First-principles data

| Crystal | Symmetry | Case | Functional | Remark | Calculated bandgap energy [eV] | observed |
|---|---|---|---|---|---|---|
| Ag2ZnSiSe4 | I-4 | - | HSE06 | - | 1.98 | - |
| KCaPt6B2 | P6/mmm | - | r2SCAN+rVV10 | - | 0.00 | - |
| trigonal Sc2HfN3 | P-3m1 | - | r2SCAN+rVV10 | - | 0.00 | - |
| orthorhombic Mg2AsN3 | Cmc2_1 | - | G0W0 with spin-orbit coupling | - | 4.66 | - |
| monoclinic GeSiSe3 | C2/m | - | HSE06+D3 | - | 1.46 | - |
| pyrite-type NiAs2 | Pa-3 | - | r2SCAN | - | 0.00 | NiAs2 (β, rammelsbergite, marcasite type, Pnnm): band gap = 0.05 eV (ceramic, approximate thermal gap from 400-500 K data, sintered sample, resistivity versus temperature) |
| PbCuPdSe3 | P212121 | - | HSE06 | - | 0.00 | - |
| orthorhombic Ca5Ga6O14 | Cmc2_1 | - | r2SCAN | - | 3.83 | - |
| cubic La8Cu7AsO24 | Pm-3m | - | r2SCAN+U | - | 0.00 | - |
| rhombohedral La15YGa16O48 | R32 | - | HSE06 | - | 5.52 | - |
| cubic Nd2MgSe4 | Fd-3m | - | r2SCAN+rVV10 | 4f levels left out | 1.44 | - |
| triclinic LaY35Mo6O72 | P1 | - | HSE06 | - | 3.59 | - |
| MgIn2SnO6 | R3 | - | an optimally tuned hybrid with spin-orbit coupling | - | 4.12 | - |
| tetragonal Au2GaAlSe4 | I-4 | - | HSE06 | - | 0.73 | - |
| chalcopyrite ZnSnP2 | - | - | HSE06 | - | 1.68 | band gap = 1.45 eV (298 K) |
| Ti6O | P-31m | no spin | r2SCAN | - | 0.00 | - |